compound, space group, case, functional, remark, energy of the lowest-lying plasmon mode for the most conducting or the mean polarization [eV]
K2CaHg, Pbcm, -, "r2SCAN+rVV10, for the best-conducting or the mean polarisation", -, 3.59
LuY2C6, I4/mmm, -, "r2SCAN, for the best-conducting or the mean polarisation", -, 3.10
Pb2Pd, I4/mcm, -, "r2SCAN, for the best-conducting or the mean polarisation", -, 11.76
ThGeTe, I4/mmm, -, "r2SCAN+D4, for the best-conducting or the mean polarisation", -, 1.22
rutile-type IrO2, -, -, "r2SCAN, for the best-conducting or the mean polarisation", -, 8.63
Ag2Sb4Te3, P-3m1, -, "r2SCAN, for the best-conducting or the mean polarisation", -, 16.61
AlAg2Zr2, I4/mmm, -, "r2SCAN, for the best-conducting or the mean polarisation", above a zero of ε1 at 2.17 eV that is too damped to count, 13.27
PtMgLiGe, F-43m, "wavelength: 633, thickness: 10", "PBEsol, for the best-conducting or the mean polarisation", -, 1.95
BiSnNa2, P4/mmm, -, "r2SCAN+rVV10, for the best-conducting or the mean polarisation", -, 3.45
ullmannite-type PdSbTe, -, -, "r2SCAN, for the best-conducting or the mean polarisation", -, 17.44
IrTlO3, R-3, -, "r2SCAN, for the best-conducting or the mean polarisation", -, 9.50
ZnTe, Cmcm, -, "r2SCAN+rVV10, for the best-conducting or the mean polarisation", -, 15.75